Crystal  System  Theory  Remark  Result
freestanding ZrO2 thin film with (111) surfaces and 5 cation layers derived from the cubic P-43m structure  with 2 adsorbed H2O per face in a 45 Å² surface unit cell  PBEsol on r²SCAN+rVV10 geometries  not checked against measurements; the film left that phase as it relaxed, and what it became depends on the search; sensitive to the arrangement of H  magnitude of the vacuum-level offset between the two faces 0.19 eV
a free-standing (011) film of 8 cation layers cut from monoclinic (P21/c) Hf0.5Zr0.5O2  Hf and Zr in alternate planes, with 1 × (O replaced by NH) on each face per 38 Å² cell  PBEsol on r²SCAN+rVV10 geometries  not checked against measurements; sensitive to the arrangement of H  magnitude of the vacuum-level offset between the two faces 0.04 eV
unsupported 8-cation-layer HfO2 (011) slab cleaved from the monoclinic P21/c phase  with 1 adsorbed HF per face in a 37 Å² surface unit cell  r²SCAN+rVV10  not checked against measurements; sensitive to the arrangement of H  magnitude of the vacuum-level offset between the two faces 0.00 eV; Δ(E_vac − E_VBM) relative to the bare film (bulk VBM, mean of the two faces) 1.26 eV
a free-standing (001) film of 6 cation layers cut from brookite (Pbca) TiO2  indexed on a 9.2 × 5.4 × 5.1 Å cell, with 1 H2O taken up on each face per 50 Å² cell  PBEsol on r²SCAN+rVV10 geometries  not checked against measurements; sensitive to the arrangement of H  magnitude of the vacuum-level offset between the two faces 0.00 eV